Simulation summary

We ran LAK on r2SCAN geometries on an O atom (bonded to 2 In and 1 Ga; 3.20 Å from the defect) at an O vacancy (charge 0; the missing O was bonded to 3 In; nearest metals In at 1.8 Å, In at 1.9 Å, In at 2.3 Å, Ga at 3.2 Å and Zn at 3.6 Å) in a-InGaZnO₄ at a low density of 4.75 g/cm³ (remark: such values missed their lab check; a learned potential made the glass) and found that its ¹⁷O NMR quadrupolar coupling parameter C_Q is 4.12 MHz. When an O atom (bonded to 2 Ga and 1 Zn at 1.83 to 1.96 Å) in Ga-Zn-O in the amorphous phase (Ga:Zn at. ratio 5:1) (pristine structure from quench run 1) is calculated with HSE06 on r2SCAN geometries (remark: such values missed their lab check; a learned potential made the glass), the ¹⁷O NMR quadrupolar coupling parameter C_Q is 4.98 MHz. When an O atom (bonded to 2 In and 1 Ga at 1.84 to 2.15 Å) in amorphous 2:1:1 indium-gallium-zinc oxide (pristine structure from quench run 6) is calculated with LAK on r2SCAN geometries (remark: such values missed their lab check; a learned potential made the glass), the ¹⁷O NMR quadrupolar coupling parameter C_Q is 3.65 MHz. We ran HSE06 on r2SCAN geometries on an O atom (bonded to 1 In, 2 Ga and 1 Zn; 3.05 Å from the defect) at an O vacancy holding one H (charge -1; as H on metal; the missing O was bonded to 2 In and 1 Ga; nearest metals In at 1.7 Å, In at 1.8 Å, In at 2.1 Å, In at 3.0 Å and In at 3.6 Å) in amorphous In-Ga-Zn oxide (In:Ga:Zn = 4:1:1) (remark: such values missed their lab check; a learned potential made the glass; it may ionize in a larger cell; metals trap two of the electrons, and in HSE06 such forms are almost never as stable as charge +1) and found that its ¹⁷O NMR quadrupolar coupling parameter C_Q is 4.81 MHz. When an O atom (bonded to 2 In and 1 Zn; to 3 In and 1 Zn without the defect; 3.27 Å from the defect) at an O vacancy (charge +2; the missing O was bonded to 1 In, 1 Ga and 1 Zn; nearest metals Zn at 2.4 Å, Ga at 2.7 Å, In at 2.8 Å, Zn at 3.2 Å and Zn at 3.3 Å) in amorphous 5:1:6 indium-gallium-zinc oxide is calculated with HSE06 on r2SCAN geometries (remark: such values missed their lab check; a learned potential made the glass), the ¹⁷O NMR quadrupolar coupling parameter C_Q is 3.14 MHz. We ran HSE06 on r2SCAN geometries on an O atom (bonded to 4 Zn; 2.98 Å from the defect) at an O vacancy holding two H (charge +2; as one H on metal and a hydroxyl; the missing O was bonded to 2 In and 2 Zn; nearest metals Zn at 1.8 Å, Zn at 2.3 Å, In at 2.5 Å, In at 2.6 Å and Zn at 2.8 Å) in amorphous In-Zn oxide (In:Zn = 1:3) (remark: such values missed their lab check; a learned potential made the glass) and found that its ¹⁷O NMR quadrupolar coupling parameter C_Q is 2.43 MHz. We ran HSE06 on r2SCAN geometries on an O atom (bonded to 1 Ga and 3 Zn; 3.99 Å from the defect) at interstitial H (charge -1; as a hydroxyl; nearest metals Ga at 2.3 Å, Zn at 2.4 Å, Zn at 2.5 Å, Zn at 2.6 Å and Zn at 2.6 Å) in amorphous 1:3:6 indium-gallium-zinc oxide (remark: such values missed their lab check; a learned potential made the glass; metals trap two of the electrons, and in HSE06 such forms are almost never as stable as charge +1; includes a lasting rearrangement of the glass) and found that its ¹⁷O NMR quadrupolar coupling parameter C_Q is -2.28 MHz. We ran HSE06 on r2SCAN geometries on an O atom (bonded to 3 In and 1 Ga; 2.89 Å from the defect) at an O vacancy holding one H (charge -1; as H on metal; the missing O was bonded to 3 In and 1 Ga; nearest metals In at 2.0 Å, Ga at 2.1 Å, In at 2.5 Å, In at 3.3 Å and In at 3.6 Å) in In-Ga-O in the amorphous phase (In:Ga at. ratio 3:1) (remark: such values missed their lab check; a learned potential made the glass; it may ionize in a larger cell; metals trap two of the electrons, and in HSE06 such forms are almost never as stable as charge +1; includes a lasting rearrangement of the glass; the sign means little, as η is near 1) and found that its ¹⁷O NMR quadrupolar coupling parameter C_Q is -2.76 MHz. When an O atom (bonded to 2 In and 2 Zn; 3.45 Å from the defect) at an O vacancy holding two H (charge +2; as one H on metal and a hydroxyl; the missing O was bonded to 1 In, 1 Ga and 2 Zn; nearest metals In at 2.0 Å, Zn at 2.2 Å, Zn at 2.4 Å, Ga at 2.6 Å and Zn at 3.5 Å) in amorphous 1:1:2 indium-gallium-zinc oxide is calculated with LAK on r2SCAN geometries (remark: such values missed their lab check; a learned potential made the glass; includes a lasting rearrangement of the glass), the ¹⁷O NMR quadrupolar coupling parameter C_Q is 3.84 MHz. When an O atom (bonded to 1 In, 1 Ga and 1 Zn at 1.82 to 2.05 Å) in amorphous 2:2:1 indium-gallium-zinc oxide (pristine structure from quench run 7) is calculated with r²SCAN (remark: such values missed their lab check; a learned potential made the glass), the ¹⁷O NMR quadrupolar coupling parameter C_Q is 4.72 MHz and the electric field gradient asymmetry parameter is 0.47. We ran LAK on r2SCAN geometries on an O atom (bonded to 3 Ga; 3.28 Å from the defect) at interstitial H (charge -1; as H on metal; nearest metals Ga at 1.6 Å, In at 2.5 Å, Ga at 3.0 Å, Ga at 3.2 Å and Ga at 3.5 Å) in In-Ga-O in the amorphous phase (In:Ga at. ratio 1:5) (remark: such values missed their lab check; a learned potential made the glass; usually not the lowest form at this charge) and found that its ¹⁷O NMR quadrupolar coupling parameter C_Q is 4.51 MHz. When an O atom (bonded to 4 In; 2.67 Å from the defect) at an O vacancy (charge 0; the missing O was bonded to 4 In; nearest metals In at 1.6 Å, In at 2.1 Å, In at 2.1 Å and In at 2.7 Å) in amorphous In2O3 is calculated with r²SCAN (remark: such values missed their lab check; a learned potential made the glass; it may ionize in a larger cell), the ¹⁷O NMR quadrupolar coupling parameter C_Q is 2.84 MHz and the electric field gradient asymmetry parameter is 0.51. When an O atom (bonded to 2 In, 1 Ga and 1 Zn; 3.29 Å from the defect) at an O vacancy holding one H (charge -1; as H on metal; the missing O was bonded to 2 In, 1 Ga and 1 Zn; nearest metals Ga at 1.8 Å, In at 1.9 Å, Zn at 2.6 Å, In at 3.0 Å and Ga at 3.6 Å) in amorphous 1:3:2 indium-gallium-zinc oxide is calculated with r²SCAN (remark: such values missed their lab check; a learned potential made the glass; it may ionize in a larger cell; metals trap two of the electrons, and in HSE06 such forms are almost never as stable as charge +1), the ¹⁷O NMR quadrupolar coupling parameter C_Q is -3.14 MHz and the electric field gradient asymmetry parameter is 0.48. We ran r²SCAN on an O atom (bonded to 2 In, 1 Ga and 1 Zn; 3.40 Å from the defect) at interstitial H (charge -1; as a hydroxyl; nearest metals Ga at 2.3 Å, In at 2.4 Å, Zn at 2.7 Å, In at 2.7 Å and Zn at 2.8 Å) in amorphous In-Ga-Zn oxide (In:Ga:Zn = 2:1:2) (remark: such values missed their lab check; a learned potential made the glass; it may ionize in a larger cell; metals trap two of the electrons, and in HSE06 such forms are almost never as stable as charge +1; the sign means little, as η is near 1) and found that its ¹⁷O NMR quadrupolar coupling parameter C_Q is -1.10 MHz and its electric field gradient asymmetry parameter is 0.95. We ran LAK on r2SCAN geometries on an O atom (bonded to 2 In and 1 Ga; 2.87 Å from the defect) at an O vacancy holding one H (charge +1; as H on metal; the missing O was bonded to 3 In; nearest metals In at 2.0 Å, In at 2.2 Å, In at 2.2 Å, Ga at 3.0 Å and Zn at 3.1 Å) in amorphous 4:2:3 indium-gallium-zinc oxide (remark: such values missed their lab check; a learned potential made the glass) and found that its ¹⁷O NMR quadrupolar coupling parameter C_Q is 4.21 MHz. We ran r²SCAN on an O atom (bonded to 2 In and 1 Ga; 2.67 Å from the defect) at interstitial H (charge -1; as H on metal; nearest metals In at 1.8 Å, In at 1.9 Å, Ga at 3.1 Å, Ga at 3.3 Å and In at 3.3 Å) in amorphous In-Ga-Zn oxide (In:Ga:Zn = 10:1:1) (remark: such values missed their lab check; a learned potential made the glass; usually not the lowest form at this charge; includes a lasting rearrangement of the glass) and found that its ¹⁷O NMR quadrupolar coupling parameter C_Q is 4.55 MHz and its electric field gradient asymmetry parameter is 0.21. We ran r²SCAN on an O atom (bonded to 2 Ga and 2 Zn; 2.65 Å from the defect) at interstitial H (charge -1; as H on metal; nearest metals Zn at 1.7 Å, Zn at 1.8 Å, Zn at 1.9 Å, Ga at 3.1 Å and Ga at 3.5 Å) in amorphous Ga-Zn oxide (Ga:Zn = 2:1) (remark: such values missed their lab check; a learned potential made the glass; usually not the lowest form at this charge; includes a lasting rearrangement of the glass) and found that its ¹⁷O NMR quadrupolar coupling parameter C_Q is -3.63 MHz and its electric field gradient asymmetry parameter is 0.43. We ran LAK on r2SCAN geometries on an O atom (bonded to 2 Ga and 2 Zn at 1.88 to 2.07 Å) in amorphous In-Ga-Zn oxide (In:Ga:Zn = 1:4:1) (defect-free, quenched sample 2) (remark: such values missed their lab check; a learned potential made the glass) and found that its ¹⁷O NMR quadrupolar coupling parameter C_Q is -2.83 MHz. We ran r²SCAN on an O atom (bonded to 1 Ga and 3 Zn; 3.60 Å from the defect) at interstitial H (charge -1; as H on metal; nearest metals Zn at 1.6 Å, Zn at 1.8 Å, Ga at 2.8 Å, Ga at 2.9 Å and Ga at 3.1 Å) in Ga-Zn-O in the amorphous phase (Ga:Zn at. ratio 1:2) (remark: such values missed their lab check; a learned potential made the glass; usually not the lowest form at this charge) and found that its ¹⁷O NMR quadrupolar coupling parameter C_Q is 3.22 MHz and its electric field gradient asymmetry parameter is 0.61. We ran r²SCAN on an O atom (bonded to 3 Zn; 3.08 Å from the defect) at interstitial H (charge -1; as H on metal; nearest metals Zn at 1.6 Å, Zn at 1.8 Å, Zn at 1.9 Å, Zn at 3.3 Å and Zn at 3.4 Å) in Ga-Zn-O in the amorphous phase (Ga:Zn at. ratio 1:5) (remark: such values missed their lab check; a learned potential made the glass; usually not the lowest form at this charge) and found that its ¹⁷O NMR quadrupolar coupling parameter C_Q is 4.57 MHz and its electric field gradient asymmetry parameter is 0.81. When an O atom (bonded to 2 In and 2 Zn at 1.94 to 2.32 Å) (the higher in coupling of 2 such) in amorphous In-Ga-Zn oxide (In:Ga:Zn = 2:1:3) (defect-free, quenched sample 2) is calculated with r2SCAN with semicore states (remark: such values missed their lab check; a learned potential made the glass), the ¹⁷O NMR quadrupolar coupling parameter C_Q is -1.30 MHz. When an O atom (bonded to 2 Ga and 1 Zn at 1.82 to 1.96 Å) in Ga-Zn-O in the amorphous phase (Ga:Zn at. ratio 1:1) (pristine structure from quench run 2) is calculated with r²SCAN (remark: such values missed their lab check; a learned potential made the glass), the ¹⁷O NMR quadrupolar coupling parameter C_Q is 5.01 MHz and the electric field gradient asymmetry parameter is 0.62. When an O atom (bonded to 4 Zn; 2.96 Å from the defect) at interstitial H (charge +1; as a hydroxyl; nearest metals Zn at 2.5 Å, Zn at 2.5 Å, Zn at 2.6 Å, Zn at 2.7 Å and Ga at 3.2 Å) in amorphous 1:1:4 indium-gallium-zinc oxide is calculated with HSE06 on r2SCAN geometries (remark: such values missed their lab check; a learned potential made the glass; the sign means little, as η is near 1), the ¹⁷O NMR quadrupolar coupling parameter C_Q is 3.31 MHz. We ran HSE06 on r2SCAN geometries on an O atom (bonded to 4 In; 3.18 Å from the defect) at an O vacancy (charge +2; the missing O was bonded to 3 In; nearest metals In at 2.1 Å, In at 2.2 Å, In at 2.6 Å, In at 2.7 Å and Zn at 3.6 Å) in amorphous 3:1:2 indium-gallium-zinc oxide (remark: such values missed their lab check; a learned potential made the glass) and found that its ¹⁷O NMR quadrupolar coupling parameter C_Q is 2.01 MHz. We ran HSE06 on r2SCAN geometries on an O atom (bonded to 2 In and 2 Zn; 3.27 Å from the defect) at interstitial H (charge -1; as H on metal; nearest metals In at 1.9 Å, In at 2.0 Å, In at 2.2 Å, In at 3.2 Å and Zn at 3.3 Å) in In-Zn-O in the amorphous phase (In:Zn at. ratio 5:1) (remark: such values missed their lab check; a learned potential made the glass; usually not the lowest form at this charge) and found that its ¹⁷O NMR quadrupolar coupling parameter C_Q is -4.39 MHz. We ran r²SCAN on an O atom (bonded to 2 In, 1 Ga and 1 Zn; 3.77 Å from the defect) at an O vacancy holding one H (charge +1; as H on metal; the missing O was bonded to 2 In and 2 Ga; nearest metals Ga at 2.1 Å, In at 2.2 Å, In at 2.2 Å, Ga at 2.4 Å and In at 3.5 Å) in amorphous In-Ga-Zn oxide (In:Ga:Zn = 3:2:1) (remark: such values missed their lab check; a learned potential made the glass) and found that its ¹⁷O NMR quadrupolar coupling parameter C_Q is 2.04 MHz and its electric field gradient asymmetry parameter is 0.55. When an O atom (bonded to 1 In and 2 Ga; to 1 In and 3 Ga without the defect; 3.90 Å from the defect) at an O vacancy (charge +2; the missing O was bonded to 1 In and 2 Ga; nearest metals In at 1.8 Å, Ga at 1.9 Å, Ga at 2.2 Å, Ga at 3.5 Å and Zn at 3.7 Å) in amorphous 1:2:1 indium-gallium-zinc oxide is calculated with HSE06 on r2SCAN geometries (remark: such values missed their lab check; a learned potential made the glass; includes a lasting rearrangement of the glass), the ¹⁷O NMR quadrupolar coupling parameter C_Q is 5.84 MHz.